Computed values

* ZnSiN2 (space group R-3m, #166): PBEsol effective mass of electrons 0.43 m_0
* Th3Te3H3IBr2 (space group Cm, #8): HSE06+D3(BJ) effective mass of electrons 1.55 m_0